Computed values

When rock-salt LuBi(001) surface (No. 225) (film 18.4 angstroms in thickness) is calculated with rSCAN (remark: doubtful: it includes the strain energy of another functional's geometry), the surface energy is 0.52 J/m2.
When TiNbAl₆(010) surface (No. 12) (film 3.8 angstroms in thickness) is calculated with PET-OMAD-S (machine-learned potential), the surface energy is 1.93 J/m2.
When CsFe₂As₂(101) surface (No. 139) (film 7.2 angstroms in thickness) is calculated with MACE-MPA-0 (machine-learned potential), the surface energy is 0.54 J/m2.
We ran PBE+D3(BJ) on the (10-10) surface of wurtzite InAs (P63mc) (11.2 Å film) (remark: doubtful: it includes the strain energy of another functional's geometry) and found that its surface energy is 0.58 J/m2. Experiment gives InAs (F-43m) a surface energy of 0.43 J/m² (single crystal, (110) face, indentation).
When the (100) surface of TiTaSi2 (Immm) (7.1 Å film) is calculated with LDA (remark: doubtful: it includes the strain energy of another functional's geometry), the surface energy is 2.42 J/m2.
When wurtzite MgSe(101̄0) surface (film 14.6 angstroms in thickness) is calculated with r²SCAN+D3(BJ) (remark: doubtful: it includes the strain energy of another functional's geometry), the surface energy is 0.62 J/m2.
When SnPbGe₂(100) surface (No. 31) (film 4.4 angstroms in thickness) is calculated with GGA-PBEsol, the surface energy is 0.57 J/m2.
When the (010) surface of SnGe4Se2Te3 (Cm) (8.2 Å film) is calculated with GGA-PBE (remark: doubtful: it includes the strain energy of another functional's geometry), the surface energy is 0.16 J/m2.
When InGaS₂(100) surface (No. 31) (film 5.7 angstroms in thickness) is calculated with GGA-PBE (remark: doubtful: it includes the strain energy of another functional's geometry), the surface energy is 0.61 J/m2.
When the (100) surface of TiWO5 (Pmn21) (5.7 Å film) is calculated with revPBE (remark: doubtful: it includes the strain energy of another functional's geometry), the surface energy is 0.47 J/m2.
We ran GGA-PBE on the (100) surface of Ni2GeSi (Pmn21) (5.1 Å film) and found that its surface energy is 1.52 J/m2.
We ran MACE-MPA-0 (machine-learned potential) on CsNC(010) surface (No. 38) (film 14.4 angstroms in thickness) and found that its surface energy is 0.18 J/m2.
We ran r²SCAN on Hf₅C₂N₃(100) surface (No. 166) (film 11.2 angstroms in thickness) (remark: doubtful: it includes the strain energy of another functional's geometry) and found that its surface energy is 3.47 J/m2.
We ran r²SCAN on ScInGaN₃(112̄0) surface (No. 156) (film 9.5 angstroms in thickness) (remark: doubtful: it includes the strain energy of another functional's geometry) and found that its surface energy is 2.04 J/m2.
We ran r²SCAN+SOC on TaWMo₂(110) surface (No. 225) (film 4.5 angstroms in thickness) (remark: doubtful: it includes the strain energy of another functional's geometry) and found that its surface energy is 3.07 J/m2.
We ran GGA-PBEsol on Nb₂SC MAX phase(112̄0) surface (film 4.9 angstroms in thickness) and found that its surface energy is 2.10 J/m2.
We ran r²SCAN on CaMg₂Bi₂(0001) surface (No. 164) (film 15.2 angstroms in thickness) (remark: doubtful: it includes the strain energy of another functional's geometry) and found that its surface energy is 0.54 J/m2.
We ran GGA-PBE on NaTl(110) surface (No. 221) (film 13.6 angstroms in thickness) and found that its surface energy is 0.32 J/m2.
When ZrTiSi₂(100) surface (No. 31) (film 7.5 angstroms in thickness) is calculated with PW91 (remark: doubtful: it includes the strain energy of another functional's geometry), the surface energy is 1.87 J/m2.
We ran MACE-MPA-0 (machine-learned potential) on Ni(111) surface (No. 225) (film 22.3 angstroms in thickness) and found that its surface energy is 2.61 J/m2. When Ni (Fm-3m) is measured, the mean surface energy is 1.86 J/m².
When PtBi₂(100) surface (No. 139) (film 5.1 angstroms in thickness) is calculated with GGA-PBE, the surface energy is 0.60 J/m2.
When the (010) surface of Al6As2PSb3 (Cm) (18.7 Å film) is calculated with GGA-PBEsol, the surface energy is 0.61 J/m2.
When hexagonal close-packed Tc(101̄0) surface (film 7.1 angstroms in thickness) is calculated with PET-OMat-S (machine-learned potential), the surface energy is 2.65 J/m2.
When the (111) surface of L12 TiZn3 (Pm-3m) (8.9 Å film) is calculated with RPBE (remark: doubtful: it includes the strain energy of another functional's geometry), the surface energy is 1.56 J/m2.
When ilmenite-type MgSnO₃(112̄0) surface (film 8.0 angstroms in thickness) is calculated with rigid-ion Morse (force field), the surface energy is 1.92 J/m2.
We ran RPBE on SrCdSnH₂(112̄0) surface (No. 156) (film 11.9 angstroms in thickness) and found that its surface energy is 0.38 J/m2.
We ran CHGNet 0.3.0 (machine-learned potential) on the (001) surface of SnGeO4 (I41/a) (5.4 Å film) and found that its surface energy is 0.35 J/m2.
We ran MACE-MPA-0 (machine-learned potential) on the (001) surface of MnP-type NiSi (Pnma) (10.9 Å film) and found that its surface energy is 1.89 J/m2.
We ran PET-OMat-S (machine-learned potential) on the (10-10) surface of CrGeTe2 (P-3m1) (10.8 Å film) and found that its surface energy is 0.20 J/m2.
When the (11-20) surface of KTlBr2 (P-3m1) (9.0 Å film) is calculated with PET-OMat-S (machine-learned potential), the surface energy is 0.14 J/m2.
We ran GGA-PBE on Cd₂SiO₄(010) surface (No. 55) (film 4.9 angstroms in thickness) and found that its surface energy is 1.12 J/m2.
We ran GGA-PBEsol on Ge₄Si₃C(112̄0) surface (No. 160) (film 9.4 angstroms in thickness) and found that its surface energy is 0.70 J/m2.